Simulation summary

formula & space group & system & method & result \\
\hline
cubic ScAgCd$_{2}$ & Fm-3m & - & GGA-PBEsol & mean density of states in a window of roughly ±0.2 eV centred on E$_{F}$ 0.441 states/eV per atom; Fermi velocity averaged over the Fermi surface 5.655 10⁵ m/s; G$_{H}$ 27.90 GPa; Hill Young's modulus E$_{H}$ 75.52 GPa; elastic stiffness c11 95.29 GPa; elastic stiffness c12 81.18 GPa \\
trigonal Ge$_{2}$In$_{2}$S$_{5}$ & P-3m1 & - & DFT-LDA & orientationally averaged effective hole mass (harmonic average) 0.783 m0 \\
orthorhombic Sc$_{4}$Sn$_{3}$Ge & Pmm2 & -3% uniaxial strain along [001] & r²SCAN & largest Sn–ligand distance in the first coordination shell 3.185 angstrom; mean transverse normal strain 0.528 % \\
La3Ni2N3P2 & I4/mmm & - & GGA-PBEsol & ΔE$_{f}$ -1.31 eV atom⁻¹ \\